Computed values

crystal & symmetry & system & method & remark & result \\
\hline
ruthenium metal (Ru) & P63/mmc & Ru divacancy & DFT (r2SCAN) & not checked against measurements & migration volume (in the basal plane) 0.1 Å³; Vineyard attempt frequency (in the basal plane) 14 THz; magnitude of the saddle's imaginary frequency (in the basal plane) 2.2 THz \\
InGaZnO4 & P2/m & Au on Ga's site, Ga and Zn ordered in rows, charge +1, spin 1/2, about Cs symmetry, nucleus: Au with 5 O at 1.98 to 2.24 Å, part of the defect, 2.24 Å from the atom with the most spin & PBEsol on HSE06 geometries & - & net spin on the atom (in its Voronoi cell) 0.234 electrons \\